DFT results

Ba6SnNb4O18 (R-3m), La on Ba's site, site 6c at 0 0 0.09
functional: r²SCAN with HSE06 band edges
remark: further charges may be stable
donor level (+/0) below Ec: 0.67 eV

Ti₃GeO₈ (C222), point defect V_O, site multiplicity 4, Wyckoff letter h, frac. coords 0 0.3 0.5
functional: DD-RSH-CAM
remark: further charges may be stable
double donor level (2+/+) below Ec: 0.62 eV
donor level (+/0) above Ev: 5.02 eV
donor level (+/0) below Ec: 0.06 eV

anatase TiO2 (I41/amd), Br on O's site
functional: DD-RSH-CAM
remark: further charges may be stable; this method failed its lab check on such levels
donor level (+/0) below Ec: 0.33 eV

K₂LiGaF₆ (Fm-3m), point defect Ni_Li
functional: r²SCAN with HSE06 band edges
remark: further charges may be stable
acceptor level (0/-) below Ec: 0.23 eV

Y₄Zr₃O₁₂ (P-1), point defect Zrᵢ
functional: DD-RSH-CAM
donor level (+/0) below Ec: 1.40 eV
acceptor level (0/-) below Ec: 0.65 eV